[DD-PBE0 on r2SCAN geometries] amorphous SiOₓ (x = 1.5) containing one interstitial Ru atom, q = +2, E_F = E_g/2 above the VBM, average of the lowest-energy sites of all cells (remark: not checked against measurements; the glass is a bond-switching model; the glass settled further in some cells): solution energy (against a free Ru atom) = -0.50 eV
[r2SCAN] Nb2N (#162), silver substitutional on nitrogen, lowest-energy inequivalent site (remark: not checked against measurements): solution energy (against bulk Ag and N2) = 8.88 eV
[r2SCAN] Cu (Fm-3m, cubic), N at an interstitial site (N_i), lowest-energy site, N coordinated by 6 Cu, N from NH3 with H2 released (remark: this method missed its lab check on heats of solution): solution energy (without zero-point energy) = 2.96 eV, solution energy (with zero-point energy) = 2.54 eV
[RPBE on r2SCAN geometries] MoC (P-6m2, hexagonal), Ru at an interstitial site (Ru_i) (remark: not checked against measurements): solution energy (against bulk Ru) = 8.76 eV
[r2SCAN] TaC (Fm-3m, cubic), Ag substitutional on Ta (Ag_Ta), rich limits from the elemental reference phases or the onset of spontaneous vacancy formation, neglecting secondary compound phases (remark: not checked against measurements): solution energy (Ta-rich, Ag from bulk Ag) = 4.76 eV, solution energy (C-rich, Ag from bulk Ag) = 4.13 eV
[rev-vdW-DF2 on r2SCAN+rVV10 geometries] trigonally bonded (sp²) a-BN, one NH3 molecule, lowest-energy interstitial site of one cell, centre 2.02 Å from the nearest pristine host atom, shortest contact with the host N···B 1.62 Å (remark: not checked against measurements; the glass is a bond-switching model; for the intact gas, which may also react with the glass): solution energy (from the free gas, negative if bound) = -1.54 eV
[RPBE on r2SCAN geometries] Ru (P63/mmc, hexagonal), substitutional Si impurity (Si_Ru) (remark: not checked against measurements): solution energy (against bulk Si) = -0.50 eV
[PBEsol on r2SCAN geometries] an extra Al atom in amorphous SiOₓ with x = 1.5, charge +2, Fermi level at mid-gap, mean over cells' lowest sites (remark: not checked against measurements; the glass is a bond-switching model; charge or spin leaves the guest in some cells): solution energy (against bulk Al) = 3.69 eV, solution energy (against a free Al atom) = -0.12 eV